DFT results

near-interface O vacancy in a-SiO<sub>2</sub>/β-Ga<sub>2</sub>O<sub>3</sub>(-201), a-SiO<sub>2</sub> side, 3.1 Å from interface 2, site with 2 Si nearest neighbors
functional: HISS
remark: one site in one model; shallow levels aren't counted; includes a wider rearrangement of the stack; its rebonding leaves an atom further out short of a bond
stable charge state at E<sub>F</sub> = VBM of β-Ga<sub>2</sub>O<sub>3</sub>: 2 e
lowest-formation-energy charge state, E<sub>F</sub> at CBM of β-Ga<sub>2</sub>O<sub>3</sub>: 0.00 e

amorphous In-Ga-Zn oxide (In:Ga:Zn = 2:2:1), hydroxyl's O at interstitial H (charge -1; with two electrons trapped on metals)
functional: LAK ΔSCF on r2SCAN geometries
remark: a learned potential made the glass; without the cell's charged background, about 0.2 eV higher per unit of positive charge; some sites may ionize in a larger cell; some sites aren't minima in HSE06; some sites include a lasting rearrangement of the glass; most sites are probably less stable than at charge +1
O 1s XPS binding-energy shift from the element's mean in the defect-free film (33-site average): 1.09 eV
O 1s core-level binding energy shift relative to the O average in the defect-free film (minimum over 33 sites): 0.13 eV
E<sub>b</sub>(O 1s, highest of 33 sites) − E<sub>b</sub>(O 1s, defect-free film mean): 2.29 eV
average O 1s chemical shift for oxygen bonded to 2 In (5 sites, relative to the mean oxygen binding energy in the defect-free film): 0.64 eV

atomic iodine adsorbed on ruthenium (0001) with C<sub>2</sub>H<sub>5</sub> preadsorbed at 5.9 per nm², lateral cell area: 1.02 nm²
functional: rev-vdW-DF2
net Bader charge of the adsorbate: -0.20 e
Δφ on adsorption: 0.22 eV
upper end of the adsorbate's harmonic vibrational spectrum: 127 1/cm

C (carbon) (space group Fd-3m), selenium substitutional, q = +1, S = 1/2, approximate Cs symmetry
functional: r2SCAN on HSE06 geometries
total spin population on the C atoms: 0.76 electrons
total spin population on the Se atoms: 0.24 electrons